Simulation summary

La<sub>3</sub>Co<sub>3</sub>Ni<sub>3</sub>As<sub>5</sub>P [Cmme], close pair by DFT (LDA) (remark: doubtful: it includes the strain energy of another functional's geometry) => interaction energy of the pair (negative for attraction) -0.083 eV
Ta<sub>3</sub>Re<sub>3</sub>S<sub>11</sub>Cl [P1], middle pair by HSE12s (remark: doubtful: it includes the strain energy of another functional's geometry) => interaction energy of the pair (negative for attraction) 0.744 eV
Hg<sub>6</sub>Zn<sub>3</sub>TeS<sub>5</sub>Se<sub>3</sub> [P1], middle pair by PBEsol0 (remark: doubtful: it includes the strain energy of another functional's geometry) => interaction energy of the pair (negative for attraction) -0.045 eV
Al25Te2P27 [Cm], close pair by r2SCAN+D3(BJ)-ATM (remark: doubtful) => interaction energy of the pair (negative for attraction) -0.944 eV